LAK on r2SCAN geometries gives a Ga atom (bonded to 5 O; 3.93 Å from the defect) at an O vacancy holding one H (charge +1; as H on metal; the missing O was bonded to 1 In, 1 Ga and 1 Zn; nearest metals In at 2.1 Å, Zn at 2.4 Å, Ga at 3.3 Å, In at 3.5 Å and Zn at 3.7 Å) in low-density amorphous InGaZnO4 (5.24 g/cm³) (remark: such values missed their lab check; a learned potential made the glass; includes a lasting rearrangement of the glass) a quadrupole coupling C_Q of ⁷¹Ga of 17.6 MHz.

HSE06 on r2SCAN geometries gives a Ga atom (bonded to 6 O at 1.90 to 2.20 Å) in Ga2O3 in the amorphous phase (undefected host, quenched structure no. 4) (remark: such values missed their lab check; a learned potential made the glass) a quadrupole coupling C_Q of ⁷¹Ga of -18.9 MHz.